DFT results

crystal	symmetry	functional	remark	excess enthalpy over a mechanical mixture of I4/mmm Ta$_{2}$Pd$_{3}$ and I4/mmm Ta$_{2}$Pt$_{3}$ [meV per atom]
Pt$_{3}$Pd$_{3}$Ta$_{4}$	No. 65	DFT-LDA	doubtful: it includes the strain energy of another functional's geometry	-8.593